Calculated properties

| formula | space group | functional | result |
|---|---|---|---|
| monoclinic K2CeInBr8 (potassium cerium indium bromide) | P2/m, #10 | HSE06 | calculated band-gap energy 3.43 eV |
| trigonal La6Ge3Se14 | P3, #143 | r2SCAN+rVV10 | average net Bader charge per La atom 1.86 e; average net Bader charge per Ge atom 0.91 e; average net Bader charge per Se atom -0.99 e |
| MnCr2GeS6 | R3 | r2SCAN | shear elastic modulus 51.6 GPa; Young's modulus E 130 GPa; Poisson's ratio ν 0.26; density 3.97 g/cc; bulk modulus (K) 91.6 GPa; elastic anisotropy (universal index) 0.16 |
| hexagonal Hf3Pd2CuAl3 intermetallic | P-62m, #189 | r2SCAN | unscreened intraband plasma energy 2.96 eV; smallest principal Drude plasma energy ħω_p 1.99 eV; lowest bulk plasmon energy 15.98 eV; solar absorptance of an opaque sample 41 %; luminous transmittance of a 10 nm thick film 19 %; hyperbolic window width 0.00 eV |
| orthorhombic TiVCo intermetallic | Cmcm, #63 | r2SCAN | lightness (L*) 79; CIELAB a* (+ red, − green) 2; CIELAB b* 0.00; C* 2 |
| orthorhombic ZrTiCo11 intermetallic | Imm2, #44 | r2SCAN | K0 192 GPa |
| hexagonal SmGa2 intermetallic | P6/mmm, #191 | r2SCAN | real permittivity ε′ at 633 nm 7.6; ε″(633 nm) 8.5 |
| C19H11NO2RuS | P-1 | r2SCAN+rVV10 | electron density-of-states effective mass 5.7 mₑ; effective density of states in the conduction band at 300 K 3.4e+20 per cm³; gap to the next-higher conduction band 0.01 eV; hole effective mass mh* 13 mₑ; mdh* 9.6 mₑ; hole effective density of states (Nv) at 300 K 7.4e+20 per cm³ |
| Na2MgGeO4 | Pc | r2SCAN | K0 74 GPa |
| orthorhombic PdPt5Zn2 intermetallic | Pbam, #55 | r2SCAN | product of resistivity and electron mean free path along the least favourable axis 8.53 ×10⁻¹⁶ Ω m² |
| tetragonal La2RuIr3P4 (lanthanum ruthenium iridium phosphide) | P-4m2, #115 | r2SCAN | electric field gradient (EFG) Vzz at lanthanum nuclei -0.95 ×10²¹ V/m²; asymmetry parameter of the electric field gradient at La 0.81; magnitude of the La quadrupole coupling constant 4.72 MHz; maximum lanthanum nuclear quadrupole resonance (NQR) frequency 0.941 MHz; electric field gradient (EFG) Vzz at ruthenium nuclei -4.86 ×10²¹ V/m²; asymmetry parameter of the electric field gradient at Ru 0.00 |
| BaBi2Ga2O7 | C2 | r2SCAN | electron density-of-states effective mass 2.1 mₑ; effective density of states in the conduction band at 300 K 7.5e+19 per cm³; gap to the next-higher conduction band 1.03 eV; hole effective mass mh* 4.8 mₑ; mdh* 9.0 mₑ; hole effective density of states (Nv) at 300 K 6.8e+20 per cm³ |
| hexagonal Y4P3Te | P63/mmc, #194 | r2SCAN | imaginary dielectric function ε2 (interband only) at 0.5 eV 2.4; imaginary dielectric function ε2 (interband only) at 0.75 eV 32; imaginary dielectric function ε2 (interband only) at 1 eV 15; imaginary dielectric function ε2 (interband only) at 1.25 eV 3.8; imaginary dielectric function ε2 (interband only) at 1.5 eV 1.1; imaginary dielectric function ε2 (interband only) at 2 eV 5.5 |
| monoclinic K2SiO2(NH2)2 | P21/c, #14 | r2SCAN | energy spacing of the two uppermost valence bands 0.00 eV |
| rhombohedral K6GeBr8 | R-3, #148 | r2SCAN+rVV10 | mh (∥ ab) 14 mₑ; effective mass of holes in the c direction 20 mₑ |
| C6H13O3P | P21/m | r2SCAN+rVV10 | effective mass of holes in the c direction 1.6 mₑ; hole eff. mass (b direction) 8.9 mₑ |
| rhombohedral ScMo2Fe9 intermetallic | R-3m, #166 | r2SCAN | scandium 3d density of states at the Fermi energy per eV per scandium atom 0.22; molybdenum 4d density of states at the Fermi energy per eV per molybdenum atom 1.20; iron 3d density of states at the Fermi energy per eV per iron atom 0.43 |
| scheelite-type NaTcO4 | - | r2SCAN | Tc 4d orbital occupancy per atom 4.2; occupied Tc 4d band center relative to the valence band maximum -4.31 eV; O 2p orbital occupancy per atom 4.7; occupied O 2p band center relative to the valence band maximum -1.93 eV |
| scheelite-type BiAsO4 | - | r2SCAN | electron effective mass 0.60 mₑ |
| monoclinic Ag2SnF8 (silver tin fluoride) | C2/m, #12 | r2SCAN | Weiss constant θ -7.2 K |
| tetragonal MnFeIr6 intermetallic | P4/mmm, #123 | r2SCAN | absorption cross section per unit volume of a small sphere in water from 400 to 700 nm 7.8 μm²/μm³; absorption cross section per unit volume of a small sphere in water from 700 to 1350 nm 2.3 μm²/μm³ |
| Zr2TiN3 | I4/mmm | r2SCAN | Zr 4d orbital occupancy per atom 2.4; barycentre of the filled part of the Zr 4d band referenced to the Fermi energy -4.60 eV; Ti 3d orbital occupancy per atom 2.5; barycentre of the filled part of the Ti 3d band referenced to the Fermi energy -3.23 eV; N 2p orbital occupancy per atom 4.2; barycentre of the filled part of the N 2p band referenced to the Fermi energy -5.32 eV |
| orthorhombic Co5Al intermetallic | Cmmm, #65 | r2SCAN | 11 component of the elastic stiffness tensor in Voigt notation 239 GPa; 12 component of the elastic stiffness tensor in Voigt notation 176 GPa; 13 component of the elastic stiffness tensor in Voigt notation 150 GPa; 22 component of the elastic stiffness tensor in Voigt notation 214 GPa; 23 component of the elastic stiffness tensor in Voigt notation 168 GPa; 33 component of the elastic stiffness tensor in Voigt notation 243 GPa |
| PtGeS | Pca21 | r2SCAN | bulk modulus divided by modulus of rigidity 1.71; longitudinal speed of sound 5.20 km/s; transverse sound velocity 2.98 km/s; average acoustic velocity 3.32 km/s; θD 383 K; minimum phonon thermal conductivity 0.94 W m-1 K-1 |
| monoclinic La4NiSn2 intermetallic | P21/m, #11 | r2SCAN | electric field gradient (EFG) Vzz at nickel nuclei 15.4 ×10²¹ V/m²; asymmetry parameter of the electric field gradient at Ni 0.12; magnitude of the Ni quadrupole coupling constant 60.2 MHz; maximum nickel nuclear quadrupole resonance (NQR) frequency 30.2 MHz |
| Al2Se2S | Imm2 | r2SCAN+rVV10 | bulk modulus divided by modulus of rigidity 1.56; longitudinal speed of sound 4.46 km/s; transverse sound velocity 2.62 km/s; average acoustic velocity 2.91 km/s; θD 301 K; minimum phonon thermal conductivity 0.65 W m-1 K-1 |
| monoclinic Fe2CrSe4 (iron chromium selenide) | Cm, #8 | HSE06 | calculated band-gap energy 0.78 eV |
| orthorhombic AgNiPtO4 (silver nickel platinum oxide) | Imma, #74 | r2SCAN+U | Ag 4d orbital occupancy per atom 9.7; barycentre of the filled part of the Ag 4d band referenced to the Fermi energy -2.29 eV; Ni 3d orbital occupancy per atom 8.1; barycentre of the filled part of the Ni 3d band referenced to the Fermi energy -3.42 eV; Pt 5d orbital occupancy per atom 7.6; barycentre of the filled part of the Pt 5d band referenced to the Fermi energy -3.99 eV |
| Hf4ZrC5 | I4/m | r2SCAN | magnitude of the Zr quadrupole coupling constant 3.14 MHz; maximum zirconium nuclear quadrupole resonance (NQR) frequency 0.942 MHz |
| tetragonal NdTbCu2O2Te2 | P4mm, #99 | r2SCAN | NN Tb–O separation 2.28 angstrom; NN Nd–O separation 2.35 angstrom; NN Cu–Te separation 2.64 angstrom |
| CuAu-I-type MnPt | - | r2SCAN | 11 component of the elastic stiffness tensor in Voigt notation 310 GPa; 12 component of the elastic stiffness tensor in Voigt notation 78.5 GPa; 13 component of the elastic stiffness tensor in Voigt notation 146 GPa; 33 component of the elastic stiffness tensor in Voigt notation 280 GPa; 44 component of the elastic stiffness tensor in Voigt notation 122 GPa; 66 component of the elastic stiffness tensor in Voigt notation 74.3 GPa |
| Hf7B6C3 | Cmmm | r2SCAN | mean Bader atomic volume of hafnium 11.9 Å3; mean Bader atomic volume of boron 10.2 Å3; mean Bader atomic volume of carbon 14.1 Å3 |